r²SCAN on HSE06 geometries gives the Ca_Al-Ti_Al complex in AlN (charge -1, spin 1/2, about Cs symmetry, nucleus: Al with 4 N at 1.86 to 1.90 Å, 3.12 Å from the atom with the most spin, mean of 2 alike) a ²⁷Al quadrupolar coupling constant of -2.51 MHz and an integrated spin magnetization in the atom's Voronoi volume of 0.009 electrons. HSE gives Au on Si's site with added H near the interface of HfO2/SiO2 on Si0.75Ge0.25(001) strained to Si (3.0 Å into the Si0.75Ge0.25 from interface 1, the upper (001) face of Si0.75Ge0.25 against SiO2) (remark: one site in one model; one charge is only metastable; not checked against measurements) a defect transition level (+1/0) above E_V of Si0.75Ge0.25 of -0.22 eV and a defect transition level (-1/-2) above E_V of Si0.75Ge0.25 of 0.96 eV. ωB97X-V predicts that the gas-phase addition MoOCl4 + SiH3N(CH3)2 → Mo(N(CH3)2)(SiH3O)Cl4 has a Si···N separation in the product after cleavage of this bond of 4.14 Å, a Si-N Mayer BO (cleaved bond, product) of 0.00, a d(Mo–N) of the new bond in the product of 1.91 Å, a Mayer bond order (MBO) of the newly formed Mo–N bond in the product of 1.19, a d(Si–O) of the new bond in the product of 1.69 Å and a Mayer bond order (MBO) of the newly formed Si–O bond in the product of 0.86. DD-r²SCAN predicts that the F_O-H_i complex in HfZrO4 in Pc (at an O site coordinated by 1 Hf and 2 Zr (mean distance 2.11 Å), magnetic moment 1 μB in charge state +1 and 0 μB in charge state 0, metastable configuration in charge state 0) (remark: one charge is never the lowest (negative U); from an extrapolated curve; such barriers missed their lab check, and real ones can be far lower) has a classical e⁻ capture barrier (CCD curve crossing, q_initial = +1) of 0.06 eV and a Marcus barrier for electron capture in charge state +1 of 0.06 eV. rev-vdW-DF2 predicts that an ordered monolayer of the carboxylic acid C11H5F17O2 (R-COOH → RCOO* + ½ H2, R = 1H,1H,2H,2H-perfluorodecyl) on clean Ir(111) (molecular coverage 2.24 nm⁻², 1 per periodic cell) (remark: this kind of calculation missed its lab check) has a film thickness from the topmost atom of the uncoated substrate to the topmost atom of the monolayer, ignoring hydrogen of 11.7 Å. r²SCAN+rVV10 gives a surface W atom (bonded to 10 W, and to F of the adsorbate; 1.2 Å below the adsorbate-free surface's top heavy atom) beside reacted MoF6 (split into F5Mo (on O and W) and F (on W)) on W(110) with half a monolayer of O adsorbed at three-fold hollows in a (2×1) pattern (adsorption density 0.88 nm⁻²) (remark: other products may be lower) a shortest W–W bond length of 2.58 Å, a longest W-W bond distance of 3.29 Å and a surface–adsorbate W–F bond length of 2.12 Å. optB88-vdW//rev-vdW-DF2 gives the reaction Al(MeCp)Cl2* → AlCl2* + (MeCp)* on Al-terminated D023-ZrAl3(110) (remark: the same calculation in rev-vdW-DF2 missed its lab check) a barrier height from the adsorbed reactant to the transition state of 0.42 eV and a transition-state energy relative to the gas-phase reactant of -1.97 eV. HSE06 on r²SCAN geometries gives a Zn atom (neighbours O at 1.93, 1.96 and 2.01 Å; H at 1.75 Å; nearest metal Zn at 2.85 Å; 1.75 Å from the defect) at an O vacancy holding one H (charge +1; as H on metal; the missing O was bonded to 2 In and 2 Zn; nearest metals Zn at 2.0 Å, Zn at 2.0 Å, In at 2.2 Å, In at 2.9 Å and Zn at 3.2 Å) in amorphous In-Zn-O with In:Zn = 1:5 (remark: such values missed their lab check; a learned potential made the glass) a ⁶⁷Zn quadrupole coupling C_Q (eQV_zz/h) of 7.6 MHz and a η_Q of 0.64. HSE predicts that a P vacancy near the interface of Al2O3 on In-terminated InP(001) (1.9 Å into the InP from interface 2, the lower cation-terminated (001) face of InP against Al2O3, at a site bonded to 4 In) (remark: one site in one model; one charge is only metastable; this method missed its lab check; includes rebonding) has a defect transition level above the valence band of InP for charge -2 → -1, without lattice relaxation after the transition of 1.31 eV, an energy gained by relaxing the defect in charge state -1 from the geometry of charge state -2 of 0.48 eV and a configuration coordinate displacement ΔQ for the -1/-2 transition of 18.9 amu^½ Å. PBEsol on HSE06 geometries gives the F_O-Ga_Zr complex in monoclinic ZrO2 in P21/c (charge -1, spin 1/2, on the O site with 3 Zr at a mean 2.09 Å, about C1 symmetry, nucleus: Zr with 7 O at 2.03 to 2.30 Å, 3.44 Å from the atom with the most spin) (remark: this charge is never the stable one) a quadrupolar coupling constant of ⁹¹Zr of -29.3 MHz and an integrated spin magnetization in the atom's Voronoi volume of 0.024 electrons. r²SCAN ΔSCF gives the Be_Ga-O_As complex in GaAs (charge 0, atom: Be with 3 As at 2.21 Å, part of the defect) (remark: such values missed their lab check, which had only other elements; one k-point can split like atoms by about 0.3 eV) a Be 1s core-level shift with respect to Be_Ga in the -1 charge state of 0.72 eV. PBEsol ΔSCF on r²SCAN+rVV10 geometries predicts that a C atom (bonded to 3 H and C; 3.6 Å above the adsorbate-free surface's top heavy atom) of intact adsorbed AlEt3 on dried amorphous SiO2, with strained, exposed Si and 1.4 free OH per nm² (coverage 0.69 per nm²) (remark: not checked against measurements; one small patch, and a learned potential made the glass; the surface is metastable, as it has a lower form; at best metastable, as a reacted form is lower) has an E_B(C 1s) − E_B(C 1s of C bonded to 3 H and C in gaseous AlEt3) of -0.84 eV. TASK predicts that C_O near the a-HfO2/a-InGaZnO4 interface (d_int = 3.1 Å (in a-InGaZnO4, from interface #1)) (remark: one site in one model; the glass itself may hold the carrier; includes a wider rearrangement of the stack; an unsure charge correction; its depth differs with its charge; the same calculation in HSE06 missed its lab check) has a (+6/+2) charge transition level above the a-InGaZnO4 VBM of 2.42 eV. r²SCAN gives an O atom (bonded to 1 In and 2 Ga; to 1 In, 2 Ga and 1 Zn without the defect; 3.19 Å from the defect) at interstitial H (charge +1; as a hydroxyl; nearest metals Ga at 2.3 Å, In at 2.6 Å, In at 2.7 Å, In at 2.9 Å and In at 2.9 Å) in amorphous 2:3:1 indium-gallium-zinc oxide (remark: such values missed their lab check; a learned potential made the glass) a C_Q(¹⁷O) of 4.99 MHz and a η_Q of 0.74. HSE gives In_P near the interface of pseudomorphic In0.5Ga0.5As on InP(001) (5.2-Å depth into InP relative to interface 1, bonded to 4 In atoms) (remark: one site in one model; this method missed its lab check) a defect transition level above the valence band of In0.5Ga0.5As for charge +1 → 0, without lattice relaxation after the transition of 0.40 eV, an energy gained by relaxing the defect in charge state 0 from the geometry of charge state +1 of 0.26 eV, a defect transition level above the valence band of In0.5Ga0.5As for charge 0 → +1, without lattice relaxation after the transition of -0.08 eV, an energy gained by relaxing the defect in charge state +1 from the geometry of charge state 0 of 0.22 eV and a configuration coordinate displacement ΔQ for the +1/0 transition of 3.4 amu^½ Å. ωB97M-V/SMD//B3LYP-D4 gives the aqueous oxidation of the Cd-Se bond of Cd(OH)(H2O)2-SeH (a cluster model of CdSe) by Br2 (3 further explicit waters, etchant at 1 mol/L, multistep oxidation) (remark: this method missed its lab check; the change with temperature is unreliable; rough, as its top isn't a saddle; the metal has fewer neighbors than in many solids, so may react far more easily than its film; the metal may hold too few waters; ωB97M-V's barriers on metals are below measured ones) a Gibbs energy of activation at 80 °C taken as the largest increase from the reactants or any preceding minimum of 24.2 kJ mol⁻¹ and a log10 of the pseudo-first-order Eyring rate constant per bond in s⁻¹ at 80 °C and 1 mol/L etchant of 9.3. r²SCAN+rVV10 predicts that Sb cluster with 2 atoms on Al(111) (lowest-lying isomer found, unreacted with the support) (remark: this method missed its lab check) has a cluster binding energy per atom vs. separated adatoms on the surface (positive = bound) of -0.16 eV, an energy cost of splitting off one atom as an isolated adatom of -0.32 eV and an E_b = (E_slab + n E_atom − E_cluster/slab)/n of 3.10 eV. DD-PBE0 on HSE06 geometries gives Hg_Ti in rutile TiO2 (charge -1, spin 1/2, about Ci symmetry, nucleus: Ti with 6 O at 1.91 to 1.99 Å, 3.56 Å from the atom with the most spin, mean of 2 alike) (remark: this charge is never the stable one) an isotropic part of the ⁴⁷Ti hyperfine tensor of -0.12 MHz, an A_dip(⁴⁷Ti) (A∥ = A_iso + 2A_dip) of -0.33 MHz, a C_Q(⁴⁷Ti) of -13.8 MHz and an integrated spin magnetization in the atom's Voronoi volume of 0.002 electrons. rev-vdW-DF2 with HSE06 band edges predicts that H_Sb in Al4Sb3As in P-43m (ordered alloy, chemical potentials referenced to the elemental phases) (remark: not checked against measurements) has a defect formation energy at mid-gap of 2.18 eV and a thermodynamically stable charge state at E_F = E_VBM + E_g/2 of 0.00 e. rev-vdW-DF2 gives CH(ads) → C(ads) + H(ads) over Al-terminated Ni2Al3 (10-11) (remark: this method missed its lab check) a barrier height from the adsorbed reactant to the transition state of 1.95 eV. RPBE//rev-vdW-DF2 gives the Langmuir–Hinshelwood step Si2H6* + I* → SiH3SiH2* + HI* on the (110) surface of Mo precovered with 5.3 I per nm² (supercell area of 1.12 nm²) (remark: not checked against measurements; an adsorbed state may be short-lived; only a state on top of the layer, and a chemisorbed one may have been missed; it may split as it lands; the layer rearranges into a higher form than its reference, and a lower one may exist; an adsorbate has partly split) a reaction energy E_rxn, non-interacting separate adsorbates of 0.67 eV. HSE06 ΔSCF on r²SCAN+rVV10 geometries predicts that a C atom (in C4H10AlO; bonded to H, O and 2 C) of reacted AlMe2(OiPr) (split into C4H10AlClO (with Cl from the slab, with no bond to the surface) and CH3 (on Si)) on Si(111), with one Cl on each top Si atom (coverage 0.87 per nm²) (remark: not checked against measurements; other products may be lower) has a C 1s XPS chemical shift vs. C bonded to H, O and 2 C in gaseous dimethylaluminium isopropoxide of -0.70 eV. DD-PBE0 on HSE06 geometries predicts that the Mn_Ga-F_i complex in GaN (charge +1, spin 1, about Cs symmetry, nucleus: Ga with 4 N at 1.93 to 2.01 Å, 3.24 Å from the atom with the most spin, mean of 2 alike) (remark: may be spin-contaminated) has a ⁶⁹Ga quadrupole coupling constant of 18.1 MHz and an integrated spin magnetization in the atom's Voronoi volume of 0.008 electrons. HSE06 on r²SCAN geometries predicts that an O atom (bonded to 3 Ga; 3.14 Å from the defect) at an O vacancy holding two H (charge +2; as one H on metal and a hydroxyl; the missing O was bonded to 3 Ga; nearest metals Ga at 1.8 Å, Ga at 1.8 Å, Ga at 2.3 Å, Ga at 2.9 Å and Ga at 3.3 Å) in Ga2O3 (amorphous) (remark: such values missed their lab check; a learned potential made the glass) has a C_Q(¹⁷O) of 4.70 MHz. HSE predicts that the N_O-Va_Al complex in θ-Al2O3 (charge -3, spin 1/2, on the Al site with 4 O at a mean 1.77 Å and the O site with 3 Al at a mean 1.83 Å, about Cs symmetry, nucleus: Al with 5 O at 1.87 to 2.06 Å and 1 N at 1.92 Å, 1.92 Å from the atom with the most spin, mean of 2 alike) (remark: the isotropic part lacks core polarization) has an isotropic component of the aluminum-27 hyperfine interaction of -29.8 MHz and a b(²⁷Al) = (A_∥ − A_iso)/2 of 2.25 MHz. r²SCAN predicts that Si substituting for Co at the coincidence interface of B20 CoSi(001) with TiN(001) (antisite substitution for Co at a distance of 0.9 Å from the interface plane, one antisite per 0.77 nm², 4:9 surface-cell coincidence, 0° rotation, strain on TiN -2.4% and -2.4%) (remark: not checked against measurements; an idealized interface, with no sites tried inside the TiN; r2SCAN probably overstates its magnetism; the host has moments that may be an artifact; the interface was relaxed in a higher electronic state) has a segregation energy relative to a substitutional site in bulk CoSi (negative = favorable segregation) of -1.34 eV. HSE gives Cr_Zn in zinc-blende ZnS in F-43m (N↑ − N↓ equivalent to 4 μB at q = 0 and 5 μB at q = -1) (remark: such barriers missed their lab check, and real ones can be far lower) a classical e⁻ capture barrier (CCD curve crossing, q_initial = 0) of 0.14 eV and a Marcus barrier for electron capture in charge state 0 of 0.14 eV. r²SCAN+rVV10 predicts that Mn cluster with 6 atoms on Ta(110) (lowest-lying isomer found, unreacted with the support) (remark: this method missed its lab check; its magnetic state differs between methods) has a cluster binding energy per atom vs. separated adatoms on the surface (positive = bound) of 0.12 eV, an energy cost of splitting off one atom as an isolated adatom of 0.24 eV, an E_b = (E_slab + n E_atom − E_cluster/slab)/n of 3.57 eV, an E_frag (4 + 2 atoms, fragments adsorbed) of 0.38 eV and an E_frag (3 + 3 atoms, fragments adsorbed) of 0.35 eV. rev-vdW-DF2//r²SCAN+rVV10 predicts that Ti(OiPr)4 adsorbed on Si0.5Ge0.5(100)-(2×1), with one Cl on each dimer atom (not dissociated, surface concentration 0.41E14 cm-2) (remark: not checked against measurements; one random arrangement of the alloy; at best metastable, as a reacted form is lower in r2SCAN+rVV10) has an adsorption energy, negative when adsorption is favourable of -0.69 eV. rev-vdW-DF2 gives the bond-breaking step CH3CH2I* → CH2CH2I* + H* on fluorine-precovered rhodium (111), 9.9 F nm⁻² (supercell area of 1.01 nm²) (remark: this method missed its lab check on clean surfaces' barriers; the barrier may be too high, as the path starts above the reactants' lowest state) a barrier height from the adsorbed reactant to the transition state of 1.00 eV, a transition-state energy relative to the separately adsorbed products of 0.48 eV and a transition-state energy relative to that on the clean surface, both referenced to the gas phase of 0.46 eV. PW6B95-D3(BJ)//ωB97X-D3(BJ) gives the gas-phase ligand exchange Rh(EtCp)(CO)2 + AlCl3 → RhCl(CO)2 + Al(EtCp)Cl2 (remark: not checked against measurements) a singlet TS enthalpy at 298 K with respect to the isolated reactants (step 2 of 2) of -2.8 kJ mol⁻¹. optB88-vdW//rev-vdW-DF2 predicts that SiI3N(CH3)2 on Si/Ti-terminated Ti5Si3(0001) (remark: the same calculation in rev-vdW-DF2 missed its lab check; the program warned about an electronic state) has a surface binding energy of the adsorbate, E_b (negative if bound) of -2.04 eV and a ΔE_f (references: CH4(g), NH3(g), SiH4(g), HI(g), H2(g)) of -2.80 eV.